DFT results

| compound | system | theory | remark | calculated mean energy of the Ge s level in the gap above the valence band edge [eV] | calculated minimum energy of the Ge s in-gap band above the VBM [eV] | calculated top of the in-gap Ge s band above the valence band maximum [eV] | degree of filling of the Ge s level within the gap [%] | Ge-projected weight of the Ge s-derived gap state [%] |
|---|---|---|---|---|---|---|---|---|
| substitutionally Ge-doped Zn₂SnO₄ (P₄₁₂₂) (6.25% of Zn sites, 1.5×10²¹ cm⁻³) | neutral impurity under periodic boundary conditions, site surrounded by 4 O, site-symmetry group 2, cell held at the undoped r2SCAN lattice, without spin-orbit coupling | r2SCAN meta-GGA | not checked against measurements; another form is close in energy, and other methods may prefer it | 1.76 | 1.65 | 1.82 | 100 | 28 |